First-principles data

Compound & Space group & Method & Result \\
\hline
ScCo$_2$Al & Pmma & r2SCAN + SOC & orbital moments (spins along b, Sc) -0.019 μB; orbital moments (spins along b, Al) -0.002 μB; orbital moments (spins along a, Sc) -0.011 μB; orbital moments (spins along a, Al) -0.003 μB \\
Fe$_5$Si & C2/m & r2SCAN + SOC & orbital moments (spins along b, Si) -0.003 μB; orbital moments (spins along [2 0 −3], Si) -0.002 μB \\
Y$_2$Cr$_2$O$_7$ & I4$_1$/a & r2SCAN + SOC & orbital moments (spins along [0.54 1 0], Cr) -0.029 μB \\
Sc$_2$CrZnC & P4/mmm & r2SCAN + SOC & orbital moments (spins along c, Cr) -0.009 μB; orbital moments (spins along a, Cr) -0.017 μB \\
RbZnCrCl$_6$ & P312 & r2SCAN + SOC & orbital moments (spins along c, Cr) -0.016 μB; orbital moments (spins along [1 −1 0], Cr) -0.017 μB \\
VCrGa & P3m1 & r2SCAN + SOC & orbital moments (spins along c, Cr) -0.008 μB; orbital moments (spins along a, Cr) -0.011 μB \\
TaFe5 & Cmmm & r2SCAN + SOC & orbital moments (spins along b, Ta) -0.026 μB; orbital moments (spins along a, Ta) -0.031 μB \\
ScFe$_2$BP & I4mm & r2SCAN + SOC & orbital moments (spins along c, Fe) 0.050 μB; orbital moments (spins along a, Sc) -0.011 μB; orbital moments (spins along a, Fe) 0.047 μB \\
Cr$_3$Fe$_3$GeAs$_2$ & P$\bar{6}$2m & r2SCAN + SOC & orbital moments (spins along c, Cr) -0.005 μB; orbital moments (spins along c, Fe) 0.046 μB; orbital moments (spins along c, As) 0.003 μB; orbital moments (spins along a, Cr) -0.005 μB; orbital moments (spins along a, As) 0.002 μB \\
VSb$_2$ & I4/mcm & r2SCAN + SOC & orbital moments (spins along a, V) -0.002 μB \\
Pd$_{12}$PtCu$_3$ & P4/mmm & r2SCAN + SOC & orbital moments (spins along c, Pt) 0.099 μB; orbital moments (spins along a, Pt) 0.197 μB \\
Ca$_2$MnIr$_2$ & Immm & r2SCAN + SOC & orbital moments (spins along c, Ir) 0.036 μB; orbital moments (spins along [1 −0.01 0], Mn) 0.022 μB; orbital moments (spins along [1 −0.01 0], Ir) 0.081 μB \\
CrH$_2$ & I4/mmm & r2SCAN + SOC & orbital moments (spins along c, Cr) -0.008 μB; orbital moments (spins along a, Cr) -0.019 μB \\
ScZrFeCo & F$\bar{4}$3m & r2SCAN + SOC & orbital moments (spins along c, Fe) 0.024 μB; orbital moments (spins along a, Fe) 0.027 μB \\
Cr3S4-type FeTi2S4 & C2/m & r2SCAN + SOC & orbital moments (spins along [0.40 0 1], Fe) 0.071 μB; orbital moments (spins along [0.40 0 1], Ti) -0.012 μB; orbital moments (spins along b, Fe) 0.053 μB \\
Mn2FeSi & Pmmm & r2SCAN + SOC & orbital moments (spins along a, Fe) 0.043 μB; orbital moments (spins along c, Fe) 0.041 μB \\